{"compound": "molybdenum monocarbide", "space_group": "P-6m2, no. 187", "system": "Y impurity, chemical potentials bounded by the elemental phases or spontaneous vacancy formation, competing compounds not considered", "method": "r²SCAN", "remark": "this method missed its lab check", "Q (V_Mo mechanism, equilibrium, Mo-rich, from the most stable site) [eV]": 8.20, "equilibrium activation energy for diffusion by the Mo vacancy mechanism, relative to its most stable site (C-rich limit) [eV]": 7.77}
{"compound": "molybdenum phosphide", "space_group": "P-6m2, no. 187", "system": "Na impurity, chemical potentials bounded by the elemental phases or spontaneous vacancy formation, competing compounds not considered", "method": "optB86b-vdW on r2SCAN geometries", "remark": "the same calculation in r2SCAN missed its lab check; this route is in doubt", "Q (V_Mo mechanism, equilibrium, Mo-rich, from the most stable site) [eV]": 5.92, "equilibrium activation energy for diffusion by the Mo vacancy mechanism, relative to its most stable site (P-rich limit) [eV]": 4.55}
{"compound": "molybdenum disilicide", "space_group": "I4/mmm, no. 139", "system": "Pd impurity, chemical potentials bounded by the elemental phases or spontaneous vacancy formation, competing compounds not considered", "method": "r²SCAN", "remark": "this method missed its lab check; may not be converged with the cell's size; this route is in doubt", "Q (V_Mo mechanism, equilibrium, Mo-rich, from the most stable site) [eV]": 10.73, "equilibrium activation energy for diffusion by the Si vacancy mechanism, relative to its most stable site (Mo-rich limit) [eV]": 2.60, "equilibrium activation energy for diffusion by the Mo vacancy mechanism, relative to its most stable site (Si-rich limit) [eV]": 8.55, "Q (V_Si mechanism, equilibrium, Si-rich, from the most stable site) [eV]": 4.65}
{"compound": "Mo3Al", "space_group": "Pm-3n, no. 223", "system": "La impurity, chemical potentials bounded by the elemental phases or spontaneous vacancy formation, competing compounds not considered", "method": "r²SCAN", "remark": "this method missed its lab check", "Q (V_Mo mechanism, equilibrium, Mo-rich, from the most stable site) [eV]": 5.68, "equilibrium activation energy for diffusion by the Mo vacancy mechanism, relative to its most stable site (Al-rich limit) [eV]": 5.34}
{"compound": "molybdenum mononitride", "space_group": "Pnma, no. 62", "system": "Hf impurity, chemical potentials bounded by the elemental phases or spontaneous vacancy formation, competing compounds not considered", "method": "RPBE on r2SCAN geometries", "remark": "the same calculation in r2SCAN missed its lab check; the perfect host can distort, which makes this less sure; this route is in doubt", "Q (V_Mo mechanism, equilibrium, Mo-rich, from the most stable site) [eV]": 2.98, "equilibrium activation energy for diffusion by the Mo vacancy mechanism, relative to its most stable site (N-rich limit) [eV]": 2.54}